Calculated properties

With r²SCAN, on the structure from HSE06, we obtain for AgGa5S8 (No. 81) a high-frequency dielectric constant calculated with r2SCAN of 6.01.

With r²SCAN, on the structure from r²SCAN+rVV10, we obtain for Ge2SeS (No. 11) a high-frequency dielectric constant calculated with r2SCAN of 11.80.

With r²SCAN, on the structure from r²SCANh, we obtain for indium titanate (No. 62) a high-frequency dielectric constant calculated with r2SCAN of 4.94.

Calculations on PmAg3Te3 (No. 148) with r²SCAN, on the structure from HSE06 yield a high-frequency dielectric constant calculated with r2SCAN of 10.12.

With r²SCAN, on the structure from HSEsol, we obtain for InAsS3 (No. 36) a high-frequency dielectric constant calculated with r2SCAN of 8.67.

Calculations on InGeSe3 (No. 162) with r²SCAN, on the structure from HSE06 yield a high-frequency dielectric constant calculated with r2SCAN of 6.87.

Calculations on ScGa3N4 (No. 8) with r²SCAN, on the structure from HSE06 yield a high-frequency dielectric constant calculated with r2SCAN of 5.77.

Calculations on SrCuScS3 (Cmcm) with r²SCAN, on the structure from HSE06 yield a high-frequency dielectric constant calculated with r2SCAN of 6.80.

Calculations on Zn2Ge3O8 (No. 212) with r²SCAN, on the structure from HSE06 yield a high-frequency dielectric constant calculated with r2SCAN of 3.67.

With r²SCAN, on the structure from r²SCAN, we obtain for barite-type barium chromate a high-frequency dielectric constant calculated with r2SCAN of 3.45.

With r²SCAN, on the structure from r²SCANh, we obtain for Na3Bi2(BO3)3 (No. 14) a high-frequency dielectric constant calculated with r2SCAN of 3.38.

Calculations on Zn2SiTe4 (No. 82) with r²SCAN, on the structure from HSEsol yield a high-frequency dielectric constant calculated with r2SCAN of 8.89.

Experimentally, BaTiO3 (P4mm) has an electronic permittivity of 5.8 (square of refractive index). Calculations on rhombohedral barium titanate with r²SCAN, on the structure from r²SCAN yield a high-frequency dielectric constant calculated with r2SCAN of 5.24.

Calculations on HgCd2S3 (No. 43) with r²SCAN, on the structure from r²SCANh yield a high-frequency dielectric constant calculated with r2SCAN of 6.57.

With r²SCAN, on the structure from r²SCANh, we obtain for Ag2CdSiTe4 (No. 121) a high-frequency dielectric constant calculated with r2SCAN of 9.24.

Calculations on MgBeGe2As4 (No. 82) with r²SCAN, on the structure from B3LYP yield a high-frequency dielectric constant calculated with r2SCAN of 11.60.

Calculations on HgZn2S3 (No. 43) with r²SCAN, on the structure from r²SCANh yield a high-frequency dielectric constant calculated with r2SCAN of 6.38.

With r²SCAN, on the structure from r²SCAN+rVV10, we obtain for CdTi2O5 (No. 63) a high-frequency dielectric constant calculated with r2SCAN of 5.13.